formula; case; functional; closest niobium–nitrogen distance, charge state +2 [angstrom]; Nb off-site displacement, q = +2 [angstrom]
hexagonal InN; In-site Nb; DD-RSH-CAM; 1.95; 0.01